| Compound | System | Functional | Effective coordination number of Mg | Mean bond length of Mg [Å] | Effective coordination number of Zr | Mean bond length of Zr [Å] | Effective coordination number of O | Mean bond length of O [Å] |
|---|---|---|---|---|---|---|---|---|
| antipolar orthorhombic (Pbca) ZrO2 with Mg on 6.25% of the cation sites and compensating vacancies on 3.12% of the O sites | stress-free, one quasi-random Zr30Mg2O62 cell | r2SCAN+rVV10 | 5.6 | 2.119 | 6.7 | 2.142 | 3.4 | 2.141 |